Computed values

When Mg at the Σ11 symmetric tilt grain boundary of bcc Mo with boundary plane (113) and tilt axis [1-10] (solute coverage of one atom per 0.99 nm²) is calculated with r²SCAN (remark: not checked against measurements), the free surface segregation energy E<sub>seg</sub> (bulk Mo substitutional reference, most stable site on either fracture surface, exothermic negative) is -1.95 eV.